DFT results

Within QSGW, trigonal H2 S1 Sc2 Se1 (P-3m1) is found to have a computed energy gap of 2.23 eV.
rhombohedral Mo1 Nb3 S8 (R3m) was studied in HSE06+D3(BJ), where its electronic density of states near the Fermi level (within about 0.4 eV) equals 0.441 states/eV per atom and its maximum phonon frequency at Γ (simulation cell) equals 421.6 cm⁻¹.
Within LDA, cubic niobium(IV) carbide (ε_biax = +2% in the (110) plane) is found to have an electronic density of states near the Fermi level (within about 0.2 eV) of 0.376 states/eV per atom, an avg. Fermi velocity vF of 7.794 10⁵ m/s, a Drude plasma energy ħω_p averaged over directions of 7.287 eV, a ⟨ρλ⟩ (orientational average) of 7.354 10⁻¹⁶ Ω m² and a mean in-plane stress (negative in compression) of 12.21 GPa.
hexagonal Al3 Ru1 Sc3 Sn2 (P-62m) was studied in PBEsol+DMFT, where its highest long-lived on-site d-electron moment in the paramagnetic (PM) phase equals 0.000 μB, its instantaneous d-shell moment (maximum over sites) equals 1.420 μB and its quasiparticle mass renormalization equals 1.012.
Within PBEsol, In2Ga2AlSb5 (R3m) (remark: without LO-TO splitting) is found to have a highest-frequency Γ mode without LO–TO splitting of 311 cm⁻¹.
orthorhombic Mn1 Ni5 (Cmmm) was studied in optB86b-vdW, where its electronic density of states near the Fermi level (within about 0.2 eV) equals 1.175 states/eV per atom, its DOS spin polarization near EF equals -28.96 % and its maximum site-projected spin moment equals 3.163 μB.
Within PBEsol, tetragonal Cu2 In1 Rh1 (P4/mmm) (remark: without LO-TO splitting) is found to have a highest-frequency Γ mode without LO–TO splitting of 230 cm⁻¹.
Within MACE-MPA-0 (machine-learned potential), tetragonal Cu1 In1 Si1 Te4 (I-4) is found to have a lowest q = 0 optical phonon frequency ν_opt (minus sign if imaginary) of 52.05 cm⁻¹.